Simulation summary

We ran GGA-PBEsol on scheelite-type CsTcO4(0 0 1) surface (13.9 Å thick film) and found that its ionization potential is 7.39 eV.
When a Sn-on-Ga substitution (Sn_Ga) in a sheet of GaAlSe3 (1 out of 6) is calculated with HSE12s, the electron affinity is 5.41 eV.
We ran rev-vdW-DF2 on TeSe5 [C2, No. 5] (remark: doubtful: the gap is so narrow that the bands may be inverted) and found that its mean electron mass is 0.07 electron masses.
When the (010) surface of MnVSb2O8 [Cmmm] (9.8 Å film) is calculated with r²SCAN, the work function is 5.66 eV.
We ran BEEF-vdW on a P-on-Sb substitution (P_Sb) (site 2 of 3) in Al6AsSb5 [C2, No. 5] (1 out of 20) (remark: doubtful: it includes the strain energy of another functional's geometry) and found that its substitution energy is -0.63 eV.
We ran GGA-PBEsol on NbRhNi(0 1 0) surface [Amm2, No. 38] (7.2 Å thick film) and found that its density of states within about 0.2 eV of the Fermi level is 0.992 states/eV per atom.
We ran HSE on a neutral vacancy on the Li sublattice (V_Li) in LiNbIrAl [F-43m, No. 216] (32-atom supercell, elemental reference states) (remark: doubtful: it includes the strain energy of another functional's geometry) and found that its defect formation energy is 1.29 eV.
When a Na-on-Ge substitution (Na_Ge) in HfGeO4 [C2/c, No. 15] (1 out of 4) is calculated with GGA-PBEsol (remark: doubtful: it relaxed to a cell whose proportions differ from the given one's by over 8%), the net spin moment of the cell is 3 μB and the largest spin moment on one atom is 0.357 μB.
When CsPbTlCl6(11-20) surface [P312, No. 149] (7.2 Å thick film) is calculated with r²SCAN, the mean distance to the nearest neighbour is 2.639 Å, the distance between the film's outermost nuclei is 6.426 Å and the shortest distance between two atoms is 2.417 Å.
We ran PET-OMat-S (machine-learned potential) on an Ir-on-Al substitution (Ir_Al) in B20 PdAl (1 out of 16) and found that its substitution energy is 2.44 eV.
We ran PET-OMat-S (machine-learned potential) on CoPt2Ni [I4/mmm, No. 139] and found that its elastic constant C44 is 115.4 GPa, its Poisson's ratio (Hill average) is 0.287, its longitudinal speed of sound in a polycrystal is 4.466 km/s, its transverse speed of sound in a polycrystal is 2.441 km/s and its elastic Debye temperature is 341.4 K.
We ran GGA-PBEsol on NbNiAl2(1 0 0) surface [I-4m2, No. 119] (7.5 Å thick film) and found that its computed band gap is 0.00 eV.
When orthorhombic LaTiO3(1 0 0) surface [Pnma, No. 62] (5.6 Å thick film) is calculated with r2SCAN+D3(BJ)-ATM, the density of states within about 0.2 eV of the Fermi level is 0.490 states/eV per atom.
When a sheet of BiSb2Te4 [R-3m] (2 layers) is calculated with rVV10, the density of states within about 0.2 eV of the Fermi level is 0.431 states/eV per atom.
We ran r²SCAN on a neutral Sb antisite on the P site (Sb_P) (site 1 of 3) in In4P3Sb [P1, No. 1] (32-atom host supercell) and found that its computed widest gap near the Fermi level is 0.327 eV and its computed gap between filled and empty levels is 0.327 eV.
We ran HSE on Cd substituting for Ti in Ti4O5 [I4/m] (1 in 16) (remark: doubtful: the cell isn't fully relaxed) and found that its substitution energy is 3.73 eV.